First-principles data

MgCdNF (space group P3m1), on the lattice of MgZnNF by GGA-PBEsol (remark: doubtful) => average DOS within approximately ±0.2 eV of the Fermi level 0.117 states/eV per atom
monoclinic ordered Ge0.5Si0.5O2 (space group P21/c, monoclinic) by GGA-PBE => minimum first-shell coordination distance d_min of Si 1.768 angstrom, longest Si–neighbour distance in the first coordination sphere 1.868 angstrom
orthorhombic Ag3Mo2Ru3 (space group Amm2, orthorhombic) by GGA-PBEsol => formation energy per atom 0.38 eV/atom
orthorhombic AsIn3Sb2 (space group Imm2, orthorhombic) by PET-OMAD-S (machine-learned potential) => V/N 32.3 Å3/atom